Calculated properties

near-interface V_Si for SiO2 on polar-face 4H-SiC (model 3), 0.6 Å into the 4H-SiC from interface 1, the Si face, (0001), of 4H-SiC against SiO2, at a site bonded to 3 C + 1 O by TASK (remark: one site in one model; the defect moves or rebonds away from this site; includes a wider rearrangement of the stack; its rebonding leaves an atom further out short of a bond; a broken-symmetry spin state; the same calculation in HSE06 missed its lab check) → effective correlation energy U (charge +1) 1.33 eV, effective correlation energy U (charge 0) -0.08 eV